Simulation summary

Q: What does HSE give for Cu2HgSiS2Se2 [P1]?
A: The lattice constant a is 5.605 Å, the b-axis lattice constant is 5.615 Å, the c-axis length is 6.631 Å, the density is 5.695 g/cm³, the mean nearest-neighbour distance is 2.280 Å and the average distance from Se to its 4 nearest neighbors is 2.466 Å.

Task: estimate the HSE result for the (010) surface of In2Al3P3As2 [Imm2] (8.1 Å film).
Answer: E_surf 0.8 J/m^2

Q: What does HISS give for the (110) surface of Y2PdGa [P4/mmm] (4.9 Å film)?
A: The calculated electronic band gap is 0.0 eV.

Task: estimate the r²SCAN result for the point defect v(V)⁰ (next to 4 Co and 4 V) in V5Co [Cmmm, no. 65] (36-site supercell, μ_Co at the Co-rich limit).
Answer: E_f 2.7 eV